DFT results

Q: What does DFT-r2SCAN give for dissolved W in PtAl2 in Fm-3m (rich limits set by the pure elements or spontaneous vacancies, ignoring other compounds) (remark: this method missed its lab check)?
A: The equilibrium activation energy of diffusion by Al vacancies, from its most stable site (Pt-rich) is 2.69 eV and the equilibrium activation energy of diffusion by Al vacancies, from its most stable site (Al-rich) is 4.49 eV.

Q: What does RPBE on r2SCAN geometries give for dissolved Mn in purple gold in Fm-3m (rich limits from the elemental reference phases or the onset of spontaneous vacancy formation, neglecting secondary compound phases) (remark: the same calculation in r2SCAN missed its lab check)?
A: The equilibrium activation energy of diffusion by Al vacancies, from its most stable site (Au-rich) is 1.70 eV and the equilibrium activation energy of diffusion by Al vacancies, from its most stable site (Al-rich) is 2.70 eV.

Q: What does DFT-r2SCAN give for dissolved Re in Ni2Al3 in P-3m1 (rich limits from the elemental reference phases or the onset of spontaneous vacancy formation, neglecting secondary compound phases) (remark: this method missed its lab check; this route is in doubt)?
A: The equilibrium activation energy of diffusion by Al vacancies, from its most stable site (Ni-rich) is 3.26 eV and the equilibrium activation energy of diffusion by Al vacancies, from its most stable site (Al-rich) is 6.16 eV.

Task: estimate the RPBE on r2SCAN geometries result for dissolved Ir in Ru2Al3 in I4/mmm (rich limits from the elemental reference phases or the onset of spontaneous vacancy formation, neglecting secondary compound phases) (remark: the same calculation in r2SCAN missed its lab check; this route is in doubt).
Answer: equilibrium activation energy of diffusion by Al vacancies, from its most stable site (Ru-rich) 3.71 eV and equilibrium activation energy of diffusion by Al vacancies, from its most stable site (Al-rich) 7.64 eV

Task: estimate the optB86b-vdW on r2SCAN geometries result for dissolved Ni in NbAl3 in I4/mmm (rich limits set by the pure elements or spontaneous vacancies, ignoring other compounds) (remark: the same calculation in r2SCAN missed its lab check).
Answer: equilibrium activation energy of diffusion by Al vacancies, from its most stable site (Nb-rich) 3.54 eV and equilibrium activation energy of diffusion by Al vacancies, from its most stable site (Al-rich) 4.83 eV

Q: What does RPBE on r2SCAN geometries give for dissolved Rh in ruthenium monoaluminide in Pm-3m (rich limits from the elemental reference phases or the onset of spontaneous vacancy formation, neglecting secondary compound phases) (remark: the same calculation in r2SCAN missed its lab check; this route is in doubt)?
A: The equilibrium activation energy of diffusion by Al vacancies, from its most stable site (Ru-rich) is 6.76 eV and the equilibrium activation energy of diffusion by Al vacancies, from its most stable site (Al-rich) is 10.57 eV.

Task: estimate the RPBE on r2SCAN geometries result for dissolved K in titanium trialuminide in I4/mmm (rich limits from the elemental reference phases or the onset of spontaneous vacancy formation, neglecting secondary compound phases) (remark: the same calculation in r2SCAN missed its lab check).
Answer: equilibrium activation energy of diffusion by Al vacancies, from its most stable site (Ti-rich) 2.51 eV and equilibrium activation energy of diffusion by Al vacancies, from its most stable site (Al-rich) 4.27 eV

Task: estimate the PBEsol on r2SCAN geometries result for dissolved Ta in rhodium aluminide in Pm-3m (rich limits from the elemental reference phases or the onset of spontaneous vacancy formation, neglecting secondary compound phases) (remark: the same calculation in r2SCAN missed its lab check; may not be converged with the cell's size; this route is in doubt).
Answer: equilibrium activation energy of diffusion by Al vacancies, from its most stable site (Rh-rich) 3.20 eV and equilibrium activation energy of diffusion by Al vacancies, from its most stable site (Al-rich) 5.32 eV